When a parallel bilayer of CdI2-type ZnCl2 in AbC BcA stacking (sites lettered from the bottom, anions in capitals) is calculated with r2SCAN+rVV10 (remark: rough, as the fitted sliding curve is poor), the rigid-layer shear mode frequency is 17.5 1/cm.